DFT results

Calculations on the band of the rock of CH3 bonded to Hf (the lower in wavenumber of 2 such; one mode per cell) at the reacting site after the step O-H* + HfCp2Me2 → O-Hf(C5H5)2Me* + CH4 on α-cristobalite SiO2(101) with 4.9 single silanols per nm² (1.6 nm² cell) with r²SCAN+rVV10 (remark: the product may have lower forms; less sure, as it couples to atoms that were held) yield a proportion of the band due to the named motion of 75 %.